RuO$_2$F$_2$ in P4$_1$2$_1$2, tetragonal by r2SCAN meta-GGA → CIELAB lightness 64, redness (a*) 0.00, CIELAB b* -3, CIELAB chroma 3
BaNi$_2$P$_2$ in I4/mmm, tetragonal by r2SCAN meta-GGA → CIELAB lightness 62, redness (a*) 6, CIELAB b* -1, CIELAB chroma 6
CaPd$_4$CuSn$_2$ in R-3m, rhombohedral by r2SCAN meta-GGA → CIELAB lightness 77, redness (a*) 1, CIELAB b* 10, CIELAB chroma 10
CoInAs in Pmn2$_1$, orthorhombic by r2SCAN meta-GGA → CIELAB lightness 78, redness (a*) 1, CIELAB b* 0.00, CIELAB chroma 1
CaAuSn in Imm2, orthorhombic by r2SCAN meta-GGA → CIELAB lightness 78, redness (a*) -1, CIELAB b* 0.00, CIELAB chroma 1
SrRh$_6$Bi$_4$ in P-6m2, hexagonal by r2SCAN meta-GGA → CIELAB lightness 78, redness (a*) -1, CIELAB b* 5, CIELAB chroma 5
CaYPd$_8$B$_2$ in P6/mmm, hexagonal by r2SCAN meta-GGA → CIELAB lightness 81, redness (a*) 1, CIELAB b* 3, CIELAB chroma 4
GeTaSe$_4$ in C2/m, monoclinic by r2SCAN+rVV10 → CIELAB lightness 68, redness (a*) 1, CIELAB b* 3, CIELAB chroma 3
YCo2Ga5 in Immm by r2SCAN meta-GGA → CIELAB lightness 74, redness (a*) 4, CIELAB b* -1, CIELAB chroma 4
Pt$_5$AgSi in P4/mmm, tetragonal by r2SCAN meta-GGA → CIELAB lightness 84, redness (a*) -2, CIELAB b* 5, CIELAB chroma 5
ScMg$_2$Cu in I4/mmm, tetragonal by r2SCAN meta-GGA → CIELAB lightness 80, redness (a*) 1, CIELAB b* 7, CIELAB chroma 7
Ti$_3$Ru$_4$Ga in R-3m, rhombohedral by r2SCAN meta-GGA → CIELAB lightness 81, redness (a*) 0.00, CIELAB b* 0.00, CIELAB chroma 0.00
La$_6$BiP$_2$S$_3$ in C2/m, monoclinic by r2SCAN+rVV10 → CIELAB lightness 57, redness (a*) -5, CIELAB b* -4, CIELAB chroma 6
Ba3Pd2Sn7 in Cmmm by r2SCAN meta-GGA → CIELAB lightness 78, redness (a*) 3, CIELAB b* 4, CIELAB chroma 5
Pd$_6$PtGe in Cmmm, orthorhombic by r2SCAN meta-GGA → CIELAB lightness 82, redness (a*) 2, CIELAB b* 3, CIELAB chroma 4
HgPu$_2$O$_2$ in I4/mmm, tetragonal by r2SCAN meta-GGA → CIELAB lightness 71, redness (a*) 1, CIELAB b* 23, CIELAB chroma 23
La$_2$Sc$_2$Si$_2$O in I4/mmm, tetragonal by r2SCAN meta-GGA → CIELAB lightness 71, redness (a*) 2, CIELAB b* 2, CIELAB chroma 3
Ba$_3$Ni$_4$Ga$_4$ in I-43m, cubic by r2SCAN meta-GGA → CIELAB lightness 79, redness (a*) -2, CIELAB b* 6, CIELAB chroma 6
Ca2Pt2Si in Fdd2 by r2SCAN meta-GGA → CIELAB lightness 77, redness (a*) 1, CIELAB b* 5, CIELAB chroma 5
Cu$_5$Zn in C2/m, monoclinic by r2SCAN meta-GGA → CIELAB lightness 87, redness (a*) 4, CIELAB b* 12, CIELAB chroma 12
Ca$_2$PtGaO$_6$ in P2$_1$/c, monoclinic by r2SCAN meta-GGA → CIELAB lightness 46, redness (a*) -1, CIELAB b* -10, CIELAB chroma 10
La4GeSb2Se in P2/m by r2SCAN+rVV10 → CIELAB lightness 64, redness (a*) 0.00, CIELAB b* -2, CIELAB chroma 2
Sr$_2$Pd$_5$Cu$_2$Bi in P4/mbm, tetragonal by r2SCAN meta-GGA → CIELAB lightness 79, redness (a*) 0.00, CIELAB b* 3, CIELAB chroma 3
Au4Sn3 in I-43d by r2SCAN meta-GGA → CIELAB lightness 92, redness (a*) 0.00, CIELAB b* 1, CIELAB chroma 1